We ran HSE06 on trigonal InSnCu2 intermetallic (space group P-3m1) (P-3m1 order with 25% unlike pairs) (remark: doubtful: it includes the strain energy of another functional's geometry) and found that its energy per atom referenced to the P-3m1-ordered phase with 50% unlike pairs is 6.389 meV per atom.
We ran r²SCAN on hexagonal indium scandium nitride InScN2 (space group P-6m2) and found that its energy per atom referenced to the P-3m1-ordered phase with 50% unlike pairs is 27.08 meV per atom.